First-principles data

- Br2 adsorbed on bare Ir(111), coverage 0.98 per nm², reacted: split into 2 × Br (on Ir), 1 Br-Br bond opened: vdW-DF2 shortest Br-Ir bond length between adsorbate and surface 2.73 Å